DFT results

## triclinic CsRb$_{3}$Se$_{12}$ (space group P1)
HSE results
energy of mixing from CsSe3 and RbSe3 in the P-1 structure: 1.823 meV/atom

## triclinic CsRbSe$_{6}$ (space group P1)
HSEsol results
remark: doubtful: it includes the strain energy of another functional's geometry
energy of mixing from CsSe3 and RbSe3 in the P-1 structure: 2.566 meV/atom